Within HSE06 ΔSCF on r2SCAN+rVV10 geometries, a Cl atom (bonded to Cl, and to Ga of the surface) of intact adsorbed Cl2 on clean (110)-oriented In0.5Ga0.5As surface (coverage 0.69 × 10¹⁴ cm⁻²) (remark: its lab check passed, but had no case like this; the alloy is an ordered stand-in; at best metastable, as a reacted form is lower; less sure, as electrons probably drifted into a level that the hole pulls down) is found to have a Cl 2p3/2 core-level binding energy (CLBE, from the surface's pre-adsorption vacuum level, aligned to one measured peak) of 203.91 eV.